First-principles data

r2SCAN+rVV10 gives Li3Sm2YTe6 (C2/m) a shortest Li–Te bond length of 3.03 angstrom, a shortest Y–Te bond length of 3.08 angstrom and a shortest Sm–Te bond length of 3.12 angstrom. r²SCAN predicts that MgHfN2 (I4_1/amd) has a shortest Hf–N bond length of 2.19 angstrom and a shortest Mg–N bond length of 2.21 angstrom. r²SCAN gives CaY3Mg6 (P2_1/m) a minimum Mg–Mg interatomic distance of 3.16 angstrom, a shortest Ca–Mg bond length of 3.22 angstrom and a shortest Y–Mg bond length of 3.22 angstrom. r²SCAN gives SrRhPtGa2 (I-4m2) a shortest Pt–Ga bond length of 2.49 angstrom, a shortest Rh–Ga bond length of 2.49 angstrom and a shortest Sr–Ga bond length of 3.31 angstrom.